Computed values

r²SCAN+rVV10 predicts that rhombohedral Sr₂CuO₂Br [R3̄m] has a shear modulus G of 20 GPa and a Young's modulus (Y) of 55 GPa. r2SCAN predicts that orthorhombic SrAg₂SnS₄ (strontium silver tin sulfide) [I222] has a shear modulus G of 15 GPa and a Young's modulus (Y) of 41 GPa.